DFT results

| formula | space group | theory | remark | highest Γ-point phonon frequency [cm⁻¹] |
|---|---|---|---|---|
| CaCu2F8 | I422 | r²SCAN | without LO-TO splitting | 664 |